MgZn$_{4}$Bi (F$\bar{4}$3m, no. 216) was studied in r²SCAN, where its imaginary part of the interband dielectric function at 0.5 eV equals 122, its imaginary part of the interband dielectric function at 0.75 eV equals 154, its imaginary part of the interband dielectric function at 1 eV equals 95, its imaginary part of the interband dielectric function at 1.25 eV equals 84, its imaginary part of the interband dielectric function at 1.5 eV equals 48 and its imaginary part of the interband dielectric function at 2 eV equals 25.
Within r²SCAN, Zr$_{2}$PtAl (Amm2, no. 38) is found to have an imaginary part of the interband dielectric function at 3 eV of 12 and an imaginary part of the interband dielectric function at 5 eV of 8.3.
Within r²SCAN, Ba2Ag5Al4Ge (Amm2) is found to have an imaginary part of the interband dielectric function at 0.5 eV of 40, an imaginary part of the interband dielectric function at 0.75 eV of 33, an imaginary part of the interband dielectric function at 1 eV of 30, an imaginary part of the interband dielectric function at 1.25 eV of 29, an imaginary part of the interband dielectric function at 1.5 eV of 25 and an imaginary part of the interband dielectric function at 2 eV of 22.
YCoGe$_{2}$ (Cmcm, no. 63) was studied in r²SCAN, where its imaginary part of the interband dielectric function at 0.5 eV equals 38, its imaginary part of the interband dielectric function at 0.75 eV equals 29, its imaginary part of the interband dielectric function at 1 eV equals 20, its imaginary part of the interband dielectric function at 1.25 eV equals 16, its imaginary part of the interband dielectric function at 1.5 eV equals 16 and its imaginary part of the interband dielectric function at 2 eV equals 11.
Within r²SCAN, tetragonal NdNi₂Bi₂ (No. 129) is found to have an imaginary part of the interband dielectric function at 3 eV of 13 and an imaginary part of the interband dielectric function at 5 eV of 12.
tetragonal DyNi₂P₂ (No. 139) was studied in r²SCAN, where its imaginary part of the interband dielectric function at 3 eV equals 12 and its imaginary part of the interband dielectric function at 5 eV equals 7.6.
V$_{8}$Fe (I4/mmm, no. 139) was studied in r²SCAN, where its imaginary part of the interband dielectric function at 3 eV equals 23 and its imaginary part of the interband dielectric function at 5 eV equals 8.6.
In$_{7}$Ga$_{3}$Sn$_{2}$ (P2/m, no. 10) was studied in r²SCAN, where its imaginary part of the interband dielectric function at 0.5 eV equals 183, its imaginary part of the interband dielectric function at 0.75 eV equals 109, its imaginary part of the interband dielectric function at 1 eV equals 68, its imaginary part of the interband dielectric function at 1.25 eV equals 55, its imaginary part of the interband dielectric function at 1.5 eV equals 44 and its imaginary part of the interband dielectric function at 2 eV equals 26.